Within r²SCAN, WOsPt [Ama2] is found to have a volume per atom of 14.9 Å^3/atom.
AcBiO2Se [#38] was studied in r2SCAN, of the electrons alone, at long wavelengths, where its n equals 2.534 and its birefringence equals 0.129.
BaSbO3Br [#148] was studied in an independent-particle absorption spectrum (r2SCAN, shifted to HSE06's gap), where its ion-clamped dielectric constant within the independent-particle approximation (IPA) equals 3.18, its ν_d equals 37.3, its polarization anisotropy of the absorption onset equals 0.36 eV and its calculated absorption onset offset E_onset − E_g equals 0.08 eV.
KBeF3 (potassium trifluoroberyllate) [#62] was studied in r2SCAN+rVV10, where its formation enthalpy equals -3.41 eV per atom.
Within r²SCAN, KNaLuF5 [#2] is found to have an optical dielectric constant of 2.07.
L21 Rh2ZrSn was studied in GGA-PBE, where its formation enthalpy equals -0.74 eV per atom.
AsPTe2I2 [#156] was studied in r²SCAN, where its electron density-of-states effective mass equals 1.86 mₑ, its effective electron mass m_n* in the direction of lowest mass equals 0.52 mₑ, its m*_e along the heaviest axis equals 0.84 mₑ, its CB to CB+1 separation ΔE at the CBM k-point equals 0.36 eV, its hole DOS mass equals 2.80 mₑ and its smallest principal effective mass of holes equals 0.47 mₑ.
Within GGA-PBEsol, Sr3Al2Ge2 [#71] is found to have a λ_ep⟨(ħω)²⟩ of 83 meV² and an electron-phonon-coupling-weighted log-average phonon energy of 15.3 meV.
NaAu4In4 [#97] was studied in r²SCAN, where its formation enthalpy equals -0.24 eV per atom.
Within r²SCAN, LuAlSi [Cmcm] is found to have an electron-phonon resistivity at 300 K of 14.5 μΩ·cm.
PbTe [R-3m] was studied in r²SCAN, where its calculated density equals 7.08 g/cc, its E_hull (compound itself excluded from the hull) equals 168 meV atom⁻¹ and its cohesive energy equals 2.88 eV per atom. Experiment gives PbTe (Fm-3m) a density of 8.16 g/cm³ (given as specific gravity) and a cohesive energy of 465 kJ/mol (heats of formation).
Rb2Te2 [#189] was studied in r2SCAN+rVV10, where its volume per atom equals 46.6 Å^3/atom.